Compound  Space group  Method  Result
Sr$_{2}$LaSbO$_{6}$  C2/m  HSE06  computed smallest direct gap 5.706 eV; hole mass (harmonic mean over directions) 1.405 m_e
Pb$_{3}$CdSe$_{2}$Te$_{2}$  R3m  GW (G0W0 from r²SCAN)  computed smallest direct gap 1.063 eV